| Crystal | System | Method | Remark | Result |
|---|---|---|---|---|
| amorphous InGaZnO<sub>4</sub> quenched at 270 K/ps | Ga atom (bonded to 5 O at 1.82 to 2.08 Å), defect-free quenched configuration #5 | HSE06 on r²SCAN geometries | such values missed their lab check; a learned potential made the glass | C_Q (e²qQ/h) of ⁷¹Ga -16.1 MHz |
| gas-phase formation of Sc(NH<sub>2</sub>NH)Br<sub>2</sub> and HBr from ScBr<sub>3</sub> and N<sub>2</sub>H<sub>4</sub> by protonolysis | - | collision-limit rate theory on ωB97M-V//ωB97X-D3(BJ) | this method missed its lab check on rates; no saddle was found, and the real rate may be far lower; the pair may be trapped as a complex; a second search found a slower path, over a saddle | upper bound on log10(k<sub>∞</sub>/cm³ molecule⁻¹ s⁻¹) at 100 °C -12.0; upper bound on log10(k<sub>∞</sub>/cm³ molecule⁻¹ s⁻¹) at 200 °C -11.4; upper bound on log10(k<sub>∞</sub>/cm³ molecule⁻¹ s⁻¹) at 300 °C -11.1; upper bound on log10(k<sub>∞</sub>/cm³ molecule⁻¹ s⁻¹) at 400 °C -10.8 |